[BLYP] Zr5Se7O (space group R3m, No. 160) (remark: doubtful: it includes the strain energy of another functional's geometry): energy of mixing from Zr5O8 and Zr5Se8 in the R-3m structure = -1.508 meV/atom